Formula & Space group & Theory & Width of hyperbolic range [eV] & Mean interband ε2 from 800 to 2500 nm \\
\hline
La$_2$In$_3$Sn & Pmm2 & r2SCAN & 0.00 & 24 \\
KLiLaTe4 & P4/nmm & r2SCAN+rVV10 & 1.82 & 5.7 \\
Ti$_5$Nb$_5$P$_6$ & Amm2 & r2SCAN & 0.00 & 49 \\
In$_7$Ga$_2$Bi$_2$ & C2/m & r2SCAN & 0.00 & 96 \\
HfZrCSb & P63mc & r2SCAN & 0.00 & 28 \\
Mg$_6$Zn$_2$In & Immm & r2SCAN & 0.00 & 72 \\
Ta$_4$NbMo & C2/m & r2SCAN & 0.00 & 30 \\
MgNi5Ga4 & P4/mmm & r2SCAN & 0.00 & 15 \\
YPd$_2$Ga$_2$ & I4/mmm & r2SCAN & 0.00 & 40 \\
Li$_4$Ga & R$\bar{3}$m & r2SCAN & 0.00 & 34 \\
CaLaPt2Ga2 & P-3m1 & r2SCAN & 0.00 & 32 \\
Ca$_2$Pt$_3$InSi$_4$ & P$\bar{4}$m2 & r2SCAN & 0.00 & 26 \\
ordered ZnIn$_{1.5}$Ga$_{3.5}$ & P2/m & r2SCAN & 0.00 & 90 \\
VRh$_6$Zn & P4/mmm & r2SCAN & 0.00 & 78 \\
SrCa$_{14}$Mg & P4/mmm & r2SCAN & 0.00 & 19 \\
Ti$_2$TaIr & P4$_2$/mmc & r2SCAN & 0.00 & 47 \\
Ag$_6$Al$_5$ & Cm & r2SCAN & 0.00 & 72 \\
CaLa8Co2 & C2/m & r2SCAN & 0.00 & 45 \\
Au$_4$SnBi$_2$Sb & I4/mmm & r2SCAN+rVV10 & 0.00 & 45 \\
Ca$_2$Pt$_4$Ga$_3$Sn & P$\bar{4}$m2 & r2SCAN & 0.00 & 45 \\
LaAl$_3$Si$_2$ & P6/mmm & r2SCAN & 0.00 & 47 \\
Sr$_2$Cu$_3$Ga & Fmmm & r2SCAN & 0.00 & 35 \\
Nb$_3$Ag & Cmmm & r2SCAN & 0.00 & 57 \\
La$_2$Mg$_4$RhAu & Amm2 & r2SCAN & 0.00 & 35 \\
BaPt$_2$In$_5$ & Immm & r2SCAN & 0.00 & 36 \\
Ti3Pd12Al & P4/mmm & r2SCAN & 0.00 & 33 \\
cementite-type nickel carbide & - & r2SCAN & 0.00 & 52 \\
Zr$_4$C$_2$BiAs & P$\bar{6}$m2 & r2SCAN & 0.00 & 39 \\
La$_2$Ni$_4$ZnSi$_3$ & P$\bar{4}$m2 & r2SCAN & 0.00 & 32 \\
Yb$_4$Ni$_6$Al$_{23}$ & C2/m & r2SCAN & 0.00 & 46 \\
ScNi$_2$Ga$_2$ & I4/mmm & r2SCAN & 0.00 & 34 \\
Co$_3$Be$_2$Ge & P$\bar{3}$m1 & r2SCAN & 0.00 & 19 \\